Calculated properties

Within vdW-DF2, the neutral point defect V_{Fe} in CoFeBaP₂ (space group I-4m2) (vs. pure elements, 25 atoms/cell) is found to have a formation enthalpy of 1.05 eV.
Within r²SCAN+rVV10, the neutral point defect V_{O} (site 2 of 3) in Ruddlesden-Popper Mn₂Sr₃O₇ (vs. pure elements, 48 atoms/cell) (remark: not the ground state; doubtful: it includes the strain energy of another functional's geometry) is found to have a formation enthalpy of 3.26 eV.
The neutral point defect V_{Mg} (14-fold site) in Ag₃Mg₄Ge (space group R-3m) (vs. pure elements, 32 atoms/cell) was studied in GGA-PBEsol, where its formation enthalpy equals 1.30 eV.
A neutral Be interstitial in Be2H4BNO3F2 (space group R3) (52-atom cell, from the pure elements) was studied in BEEF-vdW (remark: doubtful: it includes the strain energy of another functional's geometry), where its formation enthalpy equals -0.46 eV.
Within HSE06, the neutral point defect V_{O} (site 3 of 3) in TaZrAlO₆ (space group P4₂nm) (vs. pure elements, 36 atoms/cell) (remark: doubtful: this method may have relaxed the cell to another structure than the given one) is found to have a formation enthalpy of 6.66 eV.
The neutral point defect Pd_{Zr} (next to 5 Ge, 6 Pd and 4 Zr) in PdZrGe (space group P2₁/m) (vs. pure elements, 36 atoms/cell) was studied in r²SCAN+SOC (remark: doubtful: it includes the strain energy of another functional's geometry), where its formation enthalpy equals 2.24 eV.
Within GGA-PBEsol, the neutral point defect Al_{Ga} in AlGaIn₂Sb₄ (space group P-4m2) (vs. pure elements, 32 atoms/cell) is found to have a formation enthalpy of -0.03 eV.
The neutral point defect V_{Ge} in CsGeBrI₂ (space group P1) (vs. pure elements, 30 atoms/cell) was studied in HSE06 (remark: doubtful: it includes the strain energy of another functional's geometry), where its formation enthalpy equals 1.19 eV.
The neutral point defect V_{Ca} in Ca₂NI (space group P6₃/mmc) (vs. pure elements, 32 atoms/cell) was studied in GGA-PBEsol, where its formation enthalpy equals 5.22 eV.
Within GGA-PBEsol, a neutral Fe-on-Pt antisite in MnFe3Co3Pt (space group P4mm) (32-atom cell, from the pure elements) (remark: not the ground state) is found to have a formation enthalpy of 1.12 eV.
Within r²SCAN, a neutral Cu interstitial in CuCoCr4S8 (space group F-43m) (28-atom cell, from the pure elements) is found to have a formation enthalpy of 0.59 eV.
Within MACE-MPA-0 (machine-learned potential), the neutral point defect V_{Te} (4-fold site) in Sc₃Te₄ (space group Cmmm) (28-atom simulation cell, Sc-rich chemical potentials) is found to have a formation enthalpy of 0.95 eV.
Within LDA, the neutral point defect As_{In} (next to 2 As and 2 P) in AlInPAs (space group Pmm2) (vs. pure elements, 32 atoms/cell) (remark: doubtful: it includes the strain energy of another functional's geometry) is found to have a formation enthalpy of 1.84 eV.
Within HSE06, the neutral point defect V_{I} (site 2 of 2) in GaI₂ (space group C2) (48-atom simulation cell, I-rich chemical potentials) is found to have a formation enthalpy of 1.94 eV.
A neutral Al vacancy (site 4 of 6) in RuCoCu2Al6 (space group P3m1) (40-atom cell, from the pure elements) was studied in AM05 (remark: doubtful: it includes the strain energy of another functional's geometry), where its formation enthalpy equals 3.14 eV.
A neutral Mg vacancy (site 2 of 2) in Mg2CdZn2Se5 (space group P1) (30-atom cell, from the pure elements) was studied in GGA-PBEsol, where its formation enthalpy equals 4.87 eV.